DFT results

r2SCAN+rVV10 on rescaled PBEsol geometries run on Co (No. 225), Si impurity on the (111) surface, unreconstructed vicinal (332), close-packed B-type steps (triangular microfacet), terrace width 11.3 Å, one Si per 7.3 Å of step length, Si adatom at an hcp terrace site finished: atomic magnetic moment of silicon = 0.2 μ_B
DFT (r2SCAN) run on Hf (No. 194), Si diffusing interstitially finished: Si magnetic moment in the lowest-energy configuration = 0 μ_B, defect-induced volume change upon relaxation, lowest-energy state = 23.2 Å^3, shortest Si-Hf distance in the lowest-energy state = 2.49 angstrom